DFT results

Crystal	Symmetry	Method	Bulk modulus B_0 [GPa]
tetragonal SrAgAs	I4_1md, #109	HSE	53